Relaxed structures from a DFT study of an O vacancy near the interface of orthorhombic HfO2(100) on amorphous SiO2

They can include metastable forms and reference structures, such as a clean host or a free molecule. Learned potentials proposed many of the starting structures, and made any amorphous part.

A periodic cell (Hf100O347Si74), relaxed in HSE06:
521
Lattice="11.312 11.2991 0 -11.2096 11.2991 0 0 0 25.829" pbc="T T T"
O -1.608 7.944 0.009
O -0.127 10.19 0.025
O -1.552 19.314 0.023
O -0.033 21.532 0.041
O 2.926 5.957 0.147
O -4.45 12.341 0.129
O 2.924 17.297 0.141
O -6.321 7.618 0.215
O 4.967 7.618 0.232
O 6.758 12.373 0.155
O 0.364 6.755 0.318
O -4.022 8.821 0.26
O 7.245 8.875 0.252
O 9.324 13.209 0.286
O -6.079 15.484 0.327
O 0.412 18.105 0.314
O -8.803 10.915 0.39
O 2.392 10.911 0.375
O 4.913 15.442 0.403
Hf 2.408 13.117 0.95
Hf -2.18 4.106 0.954
Hf 1.111 4.953 0.969
Hf -8.789 13.121 0.956
Hf -2.126 15.549 1.008
Hf 1.157 16.288 0.955
Hf -7.704 9.282 1.073
Hf 3.537 9.286 1.071
Hf -0.015 8.553 1.191
Hf -4.457 10.67 1.235
Hf 0.051 19.894 1.205
Hf 4.669 5.827 1.286
Hf 6.804 10.686 1.271
Hf -5.219 14.042 1.278
Hf 5.918 14.093 1.348
Hf 4.667 17.156 1.29
Hf -3.065 7.361 1.398
Hf -0.857 11.854 1.4
Hf 10.48 11.923 1.43
Hf -3.018 18.741 1.415
O -0.386 3.695 1.849
O -2.526 10.619 1.786
O 8.76 10.727 1.755
O -6.944 12.945 1.768
O 4.244 12.922 1.778
O -0.359 14.971 1.797
O -4.706 6.169 1.865
O 1.847 8.426 1.889
O -4.642 17.554 1.915
O 1.914 19.74 1.901
O 0.944 1.099 2.45
O 2.024 3.386 2.433
O -5.943 10.057 2.395
O 5.294 10.068 2.393
O 0.952 12.385 2.427
O 7.706 14.622 2.419
O -3.545 14.668 2.441
O 2.035 14.686 2.436
O -2.406 5.58 2.574
O 3.196 5.57 2.622
O -7.107 7.871 2.64
O -1.376 7.89 2.556
O 4.143 7.893 2.643
O -2.366 16.946 2.594
O 3.218 16.862 2.629
O -1.324 19.233 2.565
O -0.286 10.186 2.659
O -4.722 12.317 2.706
O 6.494 12.324 2.723
O -0.21 21.51 2.675
O 0.716 6.113 2.942
O 0.749 17.428 2.929
O -3.788 8.584 3.006
O 7.47 8.704 2.977
O -8.235 10.716 3.016
O 2.998 10.702 3.004
O -1.498 12.926 3.023
O 5.321 15.326 3.009
O -5.932 15.362 2.962
O -1.495 1.632 3.11
Hf 0.264 2.842 3.61
Hf -4.234 5.099 3.636
Hf 2.415 7.296 3.598
Hf -6.602 11.828 3.583
Hf 4.624 11.816 3.587
Hf 0.29 14.127 3.58
Hf -4.198 16.414 3.649
Hf 2.466 18.601 3.607
Hf -2.042 9.642 3.712
Hf 9.246 9.687 3.714
Hf 3.43 4.067 3.989
Hf -0.997 6.273 4.013
Hf -5.63 8.559 3.959
Hf 5.62 8.573 3.954
Hf -9.99 10.846 3.975
Hf 1.242 10.836 3.958
Hf -3.303 13.12 4.018
Hf 7.964 13.115 4.013
Hf 3.453 15.36 4.002
Hf -0.946 17.599 4.027
O -0.958 4.223 4.522
O -5.466 6.499 4.476
O 5.798 6.522 4.488
O 1.243 8.752 4.49
O -3.19 11.063 4.528
O 8.069 11.074 4.532
O -7.709 13.275 4.453
O 3.531 13.275 4.455
O -0.92 15.528 4.493
O 1.299 20.056 4.498
O 0.514 1.29 5.014
O -6.213 10.327 5.007
O 5.038 10.33 5.008
O 0.54 12.585 4.99
O 7.316 14.861 5.046
O 2.748 5.806 5.095
O -1.731 8.065 5.051
O -3.948 14.868 5.054
O 2.786 17.105 5.098
O -1.684 19.391 5.05
O 1.677 3.541 5.205
O -2.83 5.805 5.197
O -7.339 8.055 5.237
O 3.92 8.063 5.238
O -0.594 10.335 5.24
O 1.706 14.837 5.202
O -2.774 17.116 5.205
O -0.532 21.649 5.249
O -5.054 12.603 5.295
O 6.205 12.602 5.308
O 0.178 6.514 5.717
O -4.34 8.799 5.678
O 6.917 8.805 5.673
O -8.803 11.053 5.714
O 2.445 11.054 5.699
O -2.074 13.331 5.728
O -6.545 15.559 5.699
O 4.695 15.551 5.708
O 0.226 17.821 5.722
O 9.176 13.33 5.75
Hf 0.07 8.598 6.247
Hf -2.196 4.074 6.279
Hf 4.549 6.333 6.261
Hf -4.441 10.857 6.261
Hf 6.82 10.86 6.265
Hf -8.914 13.099 6.258
Hf 2.337 13.095 6.25
Hf -2.147 15.379 6.273
Hf 4.602 17.621 6.259
Hf 0.122 19.909 6.257
Hf 1.357 5.114 6.64
Hf -3.18 7.399 6.582
Hf -7.625 9.645 6.598
Hf 3.626 9.649 6.595
Hf -0.898 11.926 6.589
Hf 10.368 11.937 6.6
Hf -5.382 14.177 6.649
Hf 5.875 14.173 6.647
Hf 1.405 16.412 6.644
Hf -3.133 18.71 6.585
O -4.869 6.207 7.103
O 1.906 8.53 7.124
O -4.817 17.515 7.106
O 1.96 19.832 7.128
O -0.366 3.964 7.16
O -2.628 10.794 7.161
O 8.635 10.798 7.163
O -7.1 13.044 7.178
O 4.15 13.042 7.174
O -0.321 15.269 7.154
O 0.827 1.142 7.575
O -1.401 7.933 7.626
O -5.87 10.208 7.633
O 5.384 10.21 7.631
O 0.868 12.439 7.562
O -1.35 19.237 7.627
O 3.138 5.647 7.668
O -3.604 14.732 7.696
O 7.652 14.73 7.699
O 3.188 16.945 7.67
O -2.52 5.668 7.814
O -7.002 7.948 7.835
O 4.256 7.951 7.834
O -0.271 10.178 7.793
O -2.469 16.972 7.815
O -0.217 21.481 7.799
O 1.983 3.382 7.907
O -4.715 12.46 7.938
O 6.54 12.46 7.944
O 2.026 14.682 7.905
O 0.764 6.241 8.332
O -3.764 8.53 8.322
O 7.496 8.539 8.322
O 0.814 17.542 8.333
O -1.523 1.745 8.413
O -8.193 10.783 8.359
O 3.06 10.787 8.353
O -1.477 13.044 8.402
O -5.974 15.247 8.408
O 5.283 15.245 8.41
Hf 0.183 2.873 8.922
Hf -4.344 5.197 8.887
Hf 2.492 7.402 8.853
Hf -2.073 9.7 8.855
Hf 9.19 9.705 8.857
Hf -6.488 11.94 8.93
Hf 4.766 11.941 8.928
Hf 0.227 14.172 8.917
Hf -4.29 16.5 8.886
Hf 2.545 18.702 8.855
Hf -10.04 10.784 9.131
Hf 1.213 10.782 9.126
Hf -1.092 6.396 9.163
Hf -1.042 17.698 9.164
Hf 3.412 4.021 9.33
Hf -5.584 8.671 9.272
Hf 5.674 8.674 9.271
Hf -3.313 13.218 9.325
Hf 7.946 13.218 9.327
Hf 3.459 15.321 9.329
O 1.204 8.733 9.639
O 1.257 20.032 9.642
O -5.587 6.578 9.671
O 5.676 6.581 9.67
O -0.985 4.331 9.811
O -0.935 15.631 9.81
O -3.02 11.219 9.94
O 8.24 11.22 9.943
O -7.691 13.252 9.971
O 3.565 13.254 9.967
O 0.636 1.222 10.082
O 0.681 12.521 10.074
O 2.722 5.815 10.23
O -1.701 8.138 10.212
O -6.118 10.435 10.223
O 5.137 10.437 10.222
O 2.77 17.114 10.232
O -1.651 19.439 10.212
O -0.597 10.342 10.329
O -0.544 21.643 10.333
O -2.882 5.951 10.371
O -3.937 15.002 10.382
O 7.323 15.002 10.383
O -2.831 17.252 10.372
O -7.393 8.17 10.509
O 3.867 8.169 10.504
O 1.601 3.531 10.6
O -5.052 12.752 10.588
O 6.207 12.753 10.59
O 1.646 14.83 10.597
O -4.29 8.921 10.941
O 6.967 8.923 10.941
O 0.001 6.543 10.995
O -6.575 15.592 11.031
O 4.682 15.592 11.03
O 0.051 17.842 10.996
O -2.157 2.202 11.13
O -9.006 10.815 11.097
O 2.25 10.815 11.091
O -2.103 13.501 11.126
Hf 4.442 6.383 11.412
Hf 0.121 8.636 11.412
Hf 4.492 17.682 11.414
Hf 0.172 19.936 11.415
Hf -2.254 4.26 11.469
Hf -9.045 12.848 11.488
Hf 2.21 12.849 11.483
Hf -2.204 15.56 11.469
Hf -4.557 10.927 11.637
Hf 6.702 10.929 11.637
Hf -1.271 11.707 11.649
Hf 9.989 11.708 11.652
Hf 1.229 5.255 11.827
Hf -3.06 7.534 11.816
Hf 1.278 16.552 11.83
Hf -3.01 18.835 11.816
O -4.902 6.337 12.134
Hf -5.321 14.341 12.08
Hf 5.939 14.342 12.079
O -4.85 17.636 12.133
O 1.813 8.209 12.268
Hf -7.925 9.472 12.286
Hf 3.335 9.47 12.275
O 1.863 19.514 12.276
O -0.444 3.978 12.487
O -0.399 15.277 12.494
O 0.28 1.477 12.582
O -2.83 11.048 12.561
O 8.428 11.049 12.563
O 0.33 12.778 12.58
O 3.008 5.786 12.801
O 3.054 17.091 12.802
O -1.395 8.158 12.857
O -0.306 10.286 12.902
O -7.748 12.293 12.934
O 3.509 12.299 12.927
O -1.344 19.456 12.858
O -0.26 21.586 12.906
O -2.502 5.785 12.956
O -6.095 10.355 13.047
O 5.16 10.356 13.04
O -2.453 17.085 12.957
O -6.657 7.715 13.137
O 4.603 7.716 13.131
O -5.133 12.559 13.089
O 6.123 12.561 13.092
O 1.896 3.259 13.243
O 1.942 14.568 13.238
O -3.757 15.09 13.193
O 7.504 15.089 13.192
Si 0.282 2.864 13.387
Si 0.33 14.162 13.391
Si -5.177 7.2 13.546
Si 6.082 7.202 13.544
O -3.989 8.24 13.521
O 7.269 8.241 13.52
O -6.677 14.699 13.558
O 4.582 14.708 13.554
O 0.806 5.825 13.749
Si -6.428 11.809 13.749
Si 4.825 11.809 13.743
O 0.853 17.131 13.75
Si -0.947 9.253 13.992
Si -0.9 20.551 13.994
Si -3.461 5.135 14.115
O 2.721 9.838 14.147
Si -3.412 16.437 14.116
O -8.539 9.841 14.159
Si 2.284 6.098 14.29
Si 2.329 17.406 14.293
Si 3.163 3.485 14.364
Si 3.211 14.796 14.355
O -4.797 5.983 14.589
O -4.75 17.283 14.587
O -0.27 2.673 14.841
O 0.325 8.698 14.799
O -0.215 13.962 14.848
O 0.372 20.004 14.806
O 2.891 4.864 15.148
Si 1.897 8.898 15.147
O -2.071 9.589 15.104
O 9.182 9.579 15.106
O 2.941 16.172 15.146
O 2.553 7.413 15.159
O 2.596 18.718 15.168
Si 1.943 20.205 15.158
O -6.442 11.973 15.376
O 4.801 11.967 15.37
O 2.901 13.638 15.446
O -2.58 4.971 15.454
O -8.351 13.63 15.462
O -2.534 16.275 15.457
O -10.834 11.593 15.956
O 0.438 11.585 15.958
Si -0.234 1.763 16.173
Si -0.181 13.049 16.179
Si 4.141 13.116 16.337
O -1.78 7.341 16.417
Si -7.104 13.115 16.351
O -1.705 18.632 16.421
O 5.091 14.437 16.505
O -6.173 14.451 16.514
Si -2.063 8.931 16.6
O -1.729 12.845 16.588
O 9.529 12.868 16.583
Si -2.011 20.217 16.601
Si -1.88 5.758 16.697
O 1.826 9.503 16.667
Si -1.822 17.05 16.7
O 1.862 20.813 16.678
O -0.483 5.013 17.037
O -0.429 16.291 17.025
Si 0.592 10.443 17.121
Si 0.627 21.755 17.126
O 0.557 2.632 17.28
O 0.605 13.916 17.293
O -3.734 14.372 17.269
O 7.52 14.366 17.303
O -3.479 9.149 17.408
O 7.779 9.106 17.409
O -0.812 9.641 17.366
O -0.778 20.954 17.371
Si -5.186 14.885 17.718
Si 6.059 14.874 17.722
O 3.714 12.683 17.845
Si -2.551 13.457 17.832
Si 8.722 13.465 17.842
O -7.503 12.668 17.865
Si -0.202 3.806 18.095
O -2.667 5.558 18.076
Si -0.164 15.093 18.095
O -5.122 16.454 18.135
O 6.11 16.45 18.116
O -2.592 16.855 18.091
O -10.367 11.294 18.477
O 0.924 11.264 18.477
O -1.551 3.094 18.678
O 8.108 12.24 18.678
O -3.197 12.256 18.676
O -1.513 14.381 18.673
Si -4.197 8.909 18.871
Si 7.091 8.875 18.885
Si -3.96 5.802 18.971
O 5.577 14.048 19.02
O -5.651 14.061 19.02
Si -3.877 17.077 19.006
O 5.482 9.04 19.174
O -5.812 9.055 19.154
O 0.694 4.306 19.312
O 7.317 7.347 19.308
O -3.975 7.371 19.261
Si -6.934 13.141 19.331
Si 4.276 13.143 19.314
O 0.71 15.608 19.323
O 1.293 6.872 19.669
O 1.33 18.174 19.661
O -3.493 9.935 19.9
O 7.834 9.903 19.886
Si 0.335 10.908 19.938
O -1.215 11.216 20
Si -2.79 11.384 19.97
Si 8.495 11.366 19.973
O 0.593 20.636 20.028
Si 0.403 22.219 19.951
O 0.563 9.335 20.073
O 10.073 11.27 20.099
O 4.733 11.837 20.119
O -6.438 11.863 20.156
Si 1.198 5.406 20.348
O -3.828 5.055 20.389
O -8.184 8.711 20.377
O 3.098 8.691 20.39
O -7.907 13.947 20.365
O 3.319 13.954 20.359
O -3.738 16.307 20.413
Si 1.2 16.717 20.354
Si 1.597 19.511 20.534
Si 1.565 8.2 20.556
Si -6.579 8.78 20.577
Si 4.702 8.767 20.591
O 2.676 5.083 20.881
O 2.661 16.379 20.917
O -10.144 11.709 21.115
O 1.027 11.752 21.109
O -6.095 15.593 21.241
O 5.108 15.635 21.201
O -6.077 7.425 21.314
O 5.215 7.422 21.334
O -3.194 12.201 21.272
O 7.995 12.157 21.262
Si 3.587 3.882 21.414
Si 3.596 15.185 21.412
O 0.228 5.478 21.648
O 0.216 16.823 21.641
O -6.204 9.899 21.686
O 5.059 9.91 21.686
Si -6.467 11.48 21.734
Si 4.714 11.475 21.7
Si -4.591 15.867 21.715
Si 6.614 15.905 21.667
O 1.094 7.9 22.08
O 1.12 19.234 22.061
O 7.267 14.551 22.231
O -3.941 14.533 22.328
O 3.287 11.723 22.353
O -7.894 11.766 22.379
Si 7.263 12.959 22.412
Si -9.473 11.947 22.547
Si 1.716 11.958 22.536
O 5.765 12.376 22.532
Si -3.893 12.931 22.504
O -5.389 12.313 22.594
O -4.777 5.757 22.805
Si 0.482 6.582 22.813
O -4.678 17.056 22.817
Si 0.496 17.926 22.8
Si -5.805 7.01 22.856
Si 5.493 6.999 22.872
O 3.353 3.663 23.007
O 3.396 14.946 23.008
O 1.399 2.113 23.148
O 1.409 13.43 23.134
O 4.114 6.66 23.626
O 1.199 10.881 23.641
O 4.128 17.984 23.615
O -0.88 6.725 23.662
O -5.091 8.199 23.718
O 6.181 8.207 23.731
O -9.985 10.868 23.654
O -0.856 18.095 23.662
O 1.641 6.183 23.846
O -2.999 12.611 23.807
O 8.115 12.701 23.768
O 1.656 17.517 23.831
Si 2.515 2.834 24.12
Si 2.527 14.135 24.114
Si 2.858 6.913 24.643
Si 2.872 18.247 24.631
O 3.308 13.013 24.947
O -7.88 13.036 24.956
O 2.717 19.768 25.147
O 2.686 8.436 25.152
Si -5.392 8.65 25.218
Si 5.866 8.668 25.227
Si -10.1 11.068 25.235
Si 1.092 11.065 25.223
Si -1.097 6.406 25.251
Si 7.948 13.218 25.259
Si -1.056 17.782 25.252
Si -2.943 12.915 25.401
O 1.891 3.556 25.494
O -0.609 4.77 25.519
O 1.893 14.861 25.482
O -0.578 16.142 25.527
O -6.065 10.071 25.608
O 5.18 10.084 25.618
O 7.459 14.713 25.622
O 0.544 12.521 25.746
O -3.411 14.488 25.7
O 0.6 1.232 25.755
O -2.648 5.864 25.8
O -2.62 17.249 25.804
